Simulation summary

| compound | symmetry | case | method | result |
|---|---|---|---|---|
| Hf3SiO8 | P-43m | on the lattice of Hf3TiO8 | DFT (PBE) | mean distance to the closest neighbouring atom 1.923 angstrom; average of the 4 shortest interatomic distances from the Si site 1.697 angstrom |
| tetragonal PbTiO3 | P4mm | +3% biaxial strain in the (001) plane, other dimensions held | DFT (PBEsol) | mean distance to the closest neighbouring atom 2.013 angstrom; minimum first-shell distance around Pb 2.506 angstrom; longest Pb–X distance (X = first-shell neighbor) 2.881 angstrom |
| SnSiGe2 | No. 8 | ε_biax = -3% in the (100) plane, all other strains zero | DFT (PBEsol) | mean distance to the closest neighbouring atom 2.436 angstrom; minimum first-shell distance around Sn 2.532 angstrom; longest Sn–X distance (X = first-shell neighbor) 2.610 angstrom |
| Sn2TiGeS4Se4 | No. 5 | at the lattice parameters of Sn2SiGeS4Se4 | r2SCAN meta-GGA | mean distance to the closest neighbouring atom 2.319 angstrom; average of the 4 shortest interatomic distances from the Ti site 2.335 angstrom |
| TaNbW2Mo2 | Amm2 | +2% uniaxial strain along [010], other dimensions held | DFT (PBEsol) | mean distance to the closest neighbouring atom 2.718 angstrom; minimum first-shell distance around Ta 2.777 angstrom; longest Ta–X distance (X = first-shell neighbor) 2.799 angstrom |
| 2H-AgAlO2 | - | ε_biax = +1.5% in the (0001) plane, all other strains zero | DFT (PBEsol) | mean distance to the closest neighbouring atom 1.977 angstrom; minimum first-shell distance around Ag 2.095 angstrom; longest Ag–X distance (X = first-shell neighbor) 2.095 angstrom |
| Ge2V2Te5 | P-3m1 | +4.5% shear strain between [1-100] and [11-20] | rVV10 | mean distance to the closest neighbouring atom 2.844 angstrom; minimum first-shell distance around V 2.734 angstrom; longest V–X distance (X = first-shell neighbor) 2.985 angstrom |
| Bi2RuAlO6 | No. 123 | at the lattice parameters of Bi2RuTiO6 | DFT (PBEsol) | mean distance to the closest neighbouring atom 2.095 angstrom; average of the 6 shortest interatomic distances from the Al site 1.926 angstrom |